| crystal | symmetry | system | functional | result |
|---|---|---|---|---|
| orthorhombic Y3Se2S | #71 | - | PBEsol | ρ(300 K) for 8 nm × 8 nm wire 31.1 micro-ohm cm |
| tetragonal AlTc3Mo2W | #123 | (001) surface | PBEsol | surface energy per unit area 2.6 J/m^2 |
| rhombohedral CuLaO2 | #166 | temperature: 300, grain: 50 | Boltzmann equation in PET-MAD, on a structure that the potential relaxed and DFT didn't | directionally averaged lattice contribution to the thermal conductivity at room temperature (MLFF + BTE) 14.52 W/m·K; maximum directional lattice thermal conductivity κ_lat at room temperature (BTE with MLIP force constants) 15.14 W/m·K; phonon thermal conductivity κph in the direction where it is lowest, from the Boltzmann equation with an ML potential at room temperature 14.20 W/m·K; lattice thermal conductivity anisotropy ratio κ_max/κ_min at room temperature (BTE, machine-learned potential) 1.07; direction-averaged LTC in the isotopically pure limit at room temperature (MLP-based phonon BTE) 14.57 W/m·K; average phonon linewidth as a percentage of frequency at room temperature from a BTE calculation with a machine learning potential (MLP) 2.63 % |
| triclinic PdNa2Rb4Ge2S8 | #2 | - | the Bethe-Salpeter equation (on r2SCAN's bands) | Eb^BSE (lowest singlet exciton) 1.488 eV; energy spacing from the lowest singlet exciton (S1) to the first nondark one 774 meV; energy of the lowest singlet exciton relative to the lowest triplet 434.7 meV |
| TbReCo | Imma | - | r2SCAN, Reuss's bound at 300 K | r2SCAN Reuss-averaged bulk modulus at room temperature 138.1 GPa |
| monoclinic CrNa4SbO6 | #5 | - | r2SCAN+U | shear modulus of elasticity 69 GPa; Young's modulus E 170 GPa |
| trigonal Hf3ScNi3TlTe8 | #156 | temperature: 300 | Boltzmann equation in PET-MAD, on a structure that the potential relaxed and DFT didn't | off-diagonal fraction κOD/κL at room temperature (phonon Boltzmann transport, MLFF) 9.68 %; four-phonon scattering rate normalized to the total rate for heat-carrying phonons at room temperature (BTE with MLP force constants) 8.3 %; phonon mean free path at 50% cumulative lattice thermal conductivity at room temperature (BTE, machine-learning potential) 22.3 nm; 300 K lattice thermal conductivity (LTC) along a from the Peierls–Boltzmann equation using a machine-learned potential 1.17 W/m·K; lattice thermal conductivity κb at room temperature from BTE calculations with an ML potential 1.17 W/m·K; c-axis lattice thermal conductivity at room temperature from the Boltzmann transport equation with a machine-learned potential 0.12 W/m·K |
| tetragonal ordered Mg0.5Cd0.25Zn0.25Se | #121 | - | Boltzmann equation in r2SCAN+rVV10 | relative coherence contribution to the lattice thermal conductivity at room temperature (BTE, r2SCAN) 1.30 %; anisotropy factor κ_lat(max)/κ_lat(min) at room temperature from the BTE with the r2SCAN meta-GGA 1.21; κ_lat along the lowest-conductivity axis (T = 300 K, BTE, r²SCAN) 6.27 W/m·K; mode-averaged phonon linewidth normalized by frequency at room temperature in r2SCAN with van der Waals corrections 0.9 %; average lattice thermal conductivity at room temperature from the Boltzmann transport equation with r2SCAN 7.16 W/m·K |
| orthorhombic PbZn6Nd2Ge2 | #38 | (111) surface | r2SCAN | surface energy per unit area 0.9 J/m^2 |
| rhombohedral Ga3In5Sr3BaGe15 | #146 | - | r2SCAN | net magnetic moment μ 0.0 Bohr magnetons per atom |
| cubic ordered Mg0.75Zn0.25O | #221 | temperature: 300, mass of: Zn, mass: 24.3 | Boltzmann equation in r2SCAN, with Zn's mass set to 24.3 | relative coherence contribution to the lattice thermal conductivity at room temperature (BTE, r2SCAN, one element's mass changed) 2.42 %; four-phonon contribution to the total scattering rate of heat-carrying phonons at room temperature with one element's mass modified (BTE, r2SCAN) 10.3 %; phonon mean free path at 50% cumulative lattice thermal conductivity at room temperature (BTE, r2SCAN, one element's mass changed) 63.0 nm; r2SCAN phonon thermal conductivity in the a direction at room temperature from Boltzmann transport theory with one element's mass artificially altered 39.69 W/m·K; b-axis lattice thermal conductivity at room temperature (BTE, r2SCAN) with the atomic mass of one element changed 39.69 W/m·K; κL along c at room temperature (r2SCAN BTE, mass of one atomic species changed) 39.69 W/m·K |
| tetragonal Zr2N | #136 | (110) surface | r2SCAN | surface energy per unit area 2.2 J/m^2 |
| TaNb2VIr4Ge4 | Pmm2 | gap: HSE06 | Meep, on r2SCAN with the gap of HSE06 | mask's best-focus shift between two pitches 6.3 nm; contrast of the reticle's dense line/space pattern 93.0 % |
| monoclinic Sc3Se2S2 | #12 | - | r2SCAN+rVV10 | density 3.95 g cm⁻³; E_compound − E_competing phases 16 meV/atom; cohesive energy per atom 5.54 eV atom⁻¹; D(EF) 0.34 per eV per atom |
| monoclinic Pr2K4Se2S5 | #3 | - | r2SCAN | B0 31 GPa |
| triclinic ordered HgAs0.75P1.25 | #1 | - | r2SCAN+rVV10 | r2SCAN phonon thermal conductivity in the a direction at room temperature from Boltzmann transport theory 1.16 W/m·K; b-axis κl at room temperature obtained by solving the BTE with the r²SCAN functional 1.17 W/m·K; lattice thermal conductivity κL in the c direction at room temperature from the phonon BTE with the r2SCAN functional 1.54 W/m·K; phonon mean free path at 50% cumulative lattice thermal conductivity at room temperature (BTE, r2SCAN) 27.8 nm; average lattice thermal conductivity κL at room temperature without isotope scattering (Boltzmann transport equation, r2SCAN) 1.30 W/m·K; four-phonon contribution to the total scattering rate of heat-carrying phonons at room temperature (BTE, r2SCAN) 17.7 % |